{"formula": "Ag2TeI6", "case": "Sb substituting for Te (Sb_Te) in a sheet, 1 out of 4", "xc": "PBEsol+D3", "work function [eV]": 5.67}
{"formula": "(100)-oriented Mo13V2 surface", "sg": "P-1", "case": "d_slab = 10.2 Å", "xc": "r2SCAN", "work function [eV]": 3.93}
{"formula": "PtTe5", "sg": "Cmmm", "case": "(100) surface, 8.2 Å film", "xc": "HSE12", "remark": "doubtful", "work function [eV]": 4.87}
{"formula": "(100)-oriented Pt5Ti surface", "sg": "Cmmm", "case": "d_slab = 3.9 Å", "xc": "AM05", "work function [eV]": 5.16}
{"formula": "AuTi", "case": "(100)-oriented slab, roughly 14 Å in thickness, outermost Au sites occupied by Pt", "xc": "HSE06", "remark": "doubtful", "work function [eV]": 4.18}
{"formula": "(100)-oriented Al4NiLa2Ge2 surface", "sg": "I4/mmm", "case": "d_slab = 6.3 Å", "xc": "LDA", "work function [eV]": 3.72}
{"formula": "(110)-oriented Fe2NbTi3 surface", "sg": "P4/mmm", "case": "d_slab = 8.3 Å", "xc": "LDA", "work function [eV]": 4.03}
{"formula": "(10-10)-oriented Sn2Al3RhY3 surface", "sg": "P-62m", "case": "d_slab = 12.4 Å", "xc": "HSE06", "work function [eV]": 3.37}